DFT results

Calculations on the Sr-Ag compound Sr2Ag17 (space group R-3m) with DFT (r2SCAN) yield an electron occupation of the 4d subshell per silver atom of 9.9 and a barycentre of the filled part of the Ag 4d band referenced to the Fermi energy of -4.84 eV.
Calculations on the Ba-Pt-In compound Ba5Pt2In (space group Immm) with DFT (r2SCAN) yield a principal component of the electric field gradient at the indium site of 9.63 ×10²¹ V/m², an EFG asymmetry parameter η at the In site of 0.87, an unsigned quadrupole coupling constant (QCC) of In of 180 MHz and a highest In NQR frequency of 28.0 MHz.